Computed values

When hexagonal Ti₃Pd₂PtIn₃ (space group No. 189) is calculated with LAK, the density of states within about 0.4 eV of the Fermi level is 0.444 states/eV per atom, the spin polarisation near the Fermi level is 19.32 % and the largest spin moment on one atom is 0.565 μB.

When hexagonal Mg₄Pd₂GaAl (space group No. 187) is calculated with r2SCAN+SOC (remark: doubtful), the density of states within about 0.4 eV of the Fermi level is 0.262 states/eV per atom.

When a neutral Ga-on-Mg antisite (Ga_Mg) (next to 4 Ga and 8 Mg) in tetragonal Mg₆GaSn (space group No. 123) (32 atoms/cell) is calculated with HSE06 hybrid DFT, the density of states within about 0.4 eV of the Fermi level is 0.322 states/eV per atom.

We ran r2SCAN meta-GGA on NiMn2Te4 (space group I41/amd) (remark: doubtful) and found that its density of states within about 0.4 eV of the Fermi level is 0.471 states/eV per atom, its spin polarisation near the Fermi level is 68.05 % and its largest spin moment on one atom is 3.999 μB.

We ran MS-PBEl on Zr3TiSb2As2 (space group P3m1) and found that its density of states within about 0.4 eV of the Fermi level is 0.348 states/eV per atom.

When rhombohedral Ti₃Nb₃Ir₂ (space group No. 155) is calculated with r2SCAN meta-GGA, the density of states within about 0.4 eV of the Fermi level is 0.803 states/eV per atom.

When a neutral Ca vacancy (V_Ca) in tetragonal CaPt₂ZnSi (space group No. 129) (30 atoms/cell) is calculated with HSE12, the density of states within about 0.4 eV of the Fermi level is 0.342 states/eV per atom.

When Sc2TiPt9 (space group P4/mmm) is calculated with HISS, the density of states within about 0.4 eV of the Fermi level is 0.403 states/eV per atom.

We ran HSE06 hybrid DFT on Sn replacing In (Sn_In) (site 2 of 2) in tetragonal Y₁₂In₃Al (space group No. 123) (site fraction 1/6) and found that its density of states within about 0.4 eV of the Fermi level is 1.080 states/eV per atom.

When a neutral La-on-Rh antisite (La_Rh) in hexagonal LaRh₂Zn₃ (space group No. 191) (36 atoms/cell) is calculated with r2SCAN meta-GGA, the density of states within about 0.4 eV of the Fermi level is 0.516 states/eV per atom.

When a neutral Ta vacancy (V_Ta) (next to 8 Ta) in tetragonal Ti₂Ta₅Nb (space group No. 139) (32 atoms/cell) is calculated with rev-vdW-DF2, the density of states within about 0.4 eV of the Fermi level is 1.422 states/eV per atom.

We ran DFT-LDA on a neutral He interstitial in Y3Si2 (space group P4/mbm) (30-atom cell) and found that its density of states within about 0.4 eV of the Fermi level is 0.851 states/eV per atom.